First-principles data

HSE predicts that orthorhombic Cs₂NaYSb₂ (Ibam, No. 72) has a calculated band gap of 1.75 eV.

r²SCAN gives Y<sub>3</sub>Rh<sub>4</sub>In (R-3m, no. 166) an absorption of a small sphere in water (400 to 700 nm) of 21 μm²/μm³ and an absorption of a small sphere in water (700 to 1350 nm) of 6.5 μm²/μm³.

r²SCAN gives YAg2Sb2 (Cmcm) an electrons per atom (filled shells, Y 4d) of 2.2, a band centre from the Fermi level (filled shells, Y 4d) of -2.66 eV, an electrons per atom (filled shells, Ag 4d) of 9.9, a band centre from the Fermi level (filled shells, Ag 4d) of -4.82 eV, an electrons per atom (filled shells, Sb 5s) of 1.6 and a band centre from the Fermi level (filled shells, Sb 5s) of -9.49 eV.

r2SCAN+U predicts that EuCu<sub>2</sub>Si<sub>2</sub> (I4/mmm, no. 139) has a mean spins with what they induce (Eu) of 7.03 μB.

r²SCAN predicts that BaAl<sub>4</sub>O<sub>7</sub> (Pnma, no. 62) has a mean Bader basin volume (Ba) of 25.1 Å³, a mean Bader basin volume (Al) of 3.5 Å³ and a mean Bader basin volume (O) of 17.8 Å³.

r2SCAN+U gives K<sub>2</sub>Mn<sub>3</sub>(HPO<sub>3</sub>)<sub>4</sub> (R-3m, no. 166) a shear modulus of 29.2 GPa, a Young's modulus of 77.2 GPa, a Poisson ratio of 0.32, a density of 3.10 g/cm³, a hydrostatic bulk modulus of 64.8 GPa and a universal anisotropy index of 1.7.

r²SCAN gives Cs<sub>2</sub>NpTa<sub>3</sub>O<sub>12</sub> (R-3m, no. 166) an energy of formation of -2.90 eV per atom.

r2SCAN+U+rVV10 predicts that Sn2MoF8 (P-1) has an energy above hull of 75 meV/atom, a density of 4.84 g/cm³ and a formation energy with spin-orbit coupling of -2.562 eV/atom.

r2SCAN+rVV10 predicts that Ca4Rh (Cmce) has a reflectance (450 nm) of 47 %, a reflectance (550 nm) of 54 %, a reflectance (633 nm) of 62 % and a reflectance (650 nm) of 64 %.

HSE predicts that rhombohedral NdOF (remark: 4f levels left out) has a calculated least direct gap of 6.03 eV.

HSE gives CsRbYb<sub>2</sub>P<sub>2</sub> (P4mm, no. 99) a calculated least direct gap of 1.64 eV, a calculated band gap with spin-orbit coupling of 1.08 eV and a calculated least direct gap with spin-orbit coupling of 1.12 eV.

r2SCAN+U predicts that Sr2ScMoO6 (P21/c) has a hole mass (normal to the ab plane) of 1.8 m_e, a hole mass (along b) of 4.8 m_e and a hole mass (along a) of 14 m_e.